DFT results

With DFT (PBEsol), we obtain for Hf2WSi6 [C222] a density of states within about 0.2 eV of the Fermi level of 0.227 states/eV per atom, a shear modulus (Hill average) of 132.8 GPa, a Young's modulus (Hill average) of 316.8 GPa, a Poisson's ratio (Hill average) of 0.193, a longitudinal speed of sound in a polycrystal of 6.286 km/s and a transverse speed of sound in a polycrystal of 3.877 km/s. With DFT-LDA, we obtain for TiSTe [P6̄m2] (under an applied pressure of 1.5 GPa) a density of states within about 0.2 eV of the Fermi level of 0.904 states/eV per atom and a largest spin moment on one atom of 0.000 μB. With DFT (PBEsol), we obtain for Mn₂Cd₂SeTe₃ [P3m1] (keeping the Cd₂Zn₂SeTe₃ lattice) a density of states within about 0.2 eV of the Fermi level of 0.234 states/eV per atom, a spin polarisation near the Fermi level of -81.45 % and a largest spin moment on one atom of 4.345 μB. Calculations on Pt2Mo-type Ni₂V with HISS yield a density of states within about 0.2 eV of the Fermi level of 0.538 states/eV per atom and a mean Fermi velocity of 5.525 10⁵ m/s. Calculations on PdSr [Cmcm] with HSE06 hybrid DFT yield a density of states within about 0.2 eV of the Fermi level of 0.247 states/eV per atom and a mean Fermi velocity of 4.444 10⁵ m/s. Calculations on Mg2AuCu3 [R-3m] with HSE06 hybrid DFT yield a density of states within about 0.2 eV of the Fermi level of 0.343 states/eV per atom. Calculations on Pt₃Ru [Pmmm] with HSE12s yield a density of states within about 0.2 eV of the Fermi level of 0.879 states/eV per atom and a mean Fermi velocity of 4.286 10⁵ m/s. With MS1, we obtain for SnInMg₂Sr [I4mm] (strained +3.6% in shear between [110] and [001]) a density of states within about 0.2 eV of the Fermi level of 0.260 states/eV per atom, an energy relative to the unstrained cell of 3.683 meV/atom and a shear stress of 1.145 GPa.